Computed values

According to HSE06//r2SCAN+rVV10, the reaction HF(g) → HF(surface, split or whole) on OH-terminated amorphous SiO<sub>2</sub> (restructured, HF uptake of 1.4 molecules nm⁻²) (1.45 nm² slab cell) (remark: not checked against measurements; a rebuilt layer, which a real surface needn't reach; one patch of a glass that a learned potential made) has a mean reaction energy (from zero up to this coverage) of -1.02 eV and a mean reaction energy (from 0.7 per nm² up to this coverage) of -0.97 eV.

At the r2SCAN+rVV10 level, the reaction 1/2 O2(g) → O(surface) on Ge(100)-(2×1), with one Cl on each dimer atom, after adsorbing 18.8 O per nm² (1.28 nm² cell) (remark: this method missed its lab check on metals; a rebuilt layer, which a real surface needn't reach) shows a mean reaction energy (from zero up to this coverage) of -2.56 eV and a mean reaction energy (from 12.5 per nm² up to this coverage) of -2.54 eV.

At the rev-vdW-DF2//r2SCAN+rVV10 level, the reaction Br(g) → Br(surface) on initially unpassivated rhodium (100) surface with bromine adsorbed to an areal density of 7.0 atoms/nm² (1.15 nm² slab cell) (remark: r2SCAN+rVV10 missed its lab check; its electronic state is in doubt; r2SCAN+rVV10's magnetism here may be an artefact) shows a mean reaction energy (from zero up to this coverage) of -3.32 eV.

At the rev-vdW-DF2//r2SCAN+rVV10 level, the reaction N(surface) + 3/2 F2(g) → 3 F(surface) + 1/2 N2(g) on F-substituted AlN(0001) (1.0 N per nm² → 3 F each, F/Al_top = 3/4) (1.00 nm² slab cell) (remark: not checked against measurements; a rebuilt layer, which a real surface needn't reach; the polar slab has an unscreened field) shows a mean reaction energy (from zero up to this coverage) of -11.20 eV.